Computed values

crystal & space group & case & functional & remark & result \\
\hline
C$_2$N$_4$SrZn & P2$_1$/m & silicon atom occupying a carbon lattice site (site 1 of 2), 1 out of 8 & SevenNet-l3i5 (machine-learned potential) & - & substitution energy 1.84 eV \\
Rh6Al6SiGe2 & R-3 & - & r2SCAN+D3(BJ)-ATM & doubtful: it includes the strain energy of another functional's geometry & energy of mixing from Rh2Al2Si and Rh2Al2Ge in the P-3m1 structure 0.824 meV/atom \\